Computed values

* SbNS2Cl6 (Immm): diffusion Monte Carlo on cohesion (with LDA's fixed nodes, against r2SCAN+rVV10) diffusion Monte Carlo correction to the cohesive energy -0.14 eV atom⁻¹
* NaCo3O6 (Cm): DFT (PBEsol) ΔE_f -1.2 eV atom⁻¹